Calculated properties

C14H8ClNO2 (P212121, no. 19), under an applied pressure of 4.5 GPa
functional: MACE-MPA-0+D3(BJ) (machine-learned potential)
remark: doubtful: it relaxed to a cell whose proportions differ from the given one's by over 8%; without LO-TO splitting
highest phonon wavenumber at q = 0 (without LO–TO splitting): 3204 cm-1

NbCo4Al (F-43m, no. 216)
functional: HSE06
remark: without LO-TO splitting
highest phonon wavenumber at q = 0 (without LO–TO splitting): 398 cm-1